Simulation summary

Y$_{2}$Pt$_{4}$In$_{3}$ (P-3m1, #164), on the lattice of Y2Co4In3 by r2SCAN → electronic density of states near the Fermi level (within about 0.2 eV) 0.374 states/eV per atom
BaCa5ZrO8 (Immm) by rigid-ion Morse (force field) → Voigt–Reuss–Hill shear modulus 49.71 GPa, Young's modulus (Voigt–Reuss–Hill average) 125.9 GPa, Poisson's ratio (Voigt–Reuss–Hill average) 0.266, speed of sound (longitudinal, polycrystalline) 6.276 km s⁻¹, v$_{t}$ (polycrystal) 3.543 km s⁻¹, Debye temperature Θ$_{D}$ from the average sound velocity 469.9 K
Nb$_{5}$W$_{4}$Co (P4/mmm, #123) by SevenNet-l3i5 (machine-learned potential) → formation energy from the elements -0.1 eV per atom
ZrGa (Cmcm, #63) by TM → electronic density of states near the Fermi level (within about 0.2 eV) 0.590 states/eV per atom, average Fermi velocity 4.202 10⁵ m/s
silver tetracyanoborate (P-43m, #215) by PBEsol (remark: doubtful) → m$_{h}$* (harmonic average over directions) 3.954 mₑ, v$_{t}$ (polycrystal) 1.462 km s⁻¹, Debye temperature Θ$_{D}$ from the average sound velocity 188.0 K
Ca$_{2}$FeRh$_{3}$ (R-3m, #166) by N12 (remark: not the ground state; doubtful: it includes the strain energy of another functional's geometry) → formation energy from the elements -0.2 eV per atom
cubic lanthanum aluminum oxide (Pm-3m, #221) by RS-DDH → theoretical smallest direct gap 5.429 eV; vs experiment: LaAlO3 (perovskite, R-3c): band gap 5.6 eV
CaZnSe$_{2}$ (I-42d, #122) by PBEsol0 → theoretical smallest direct gap 3.224 eV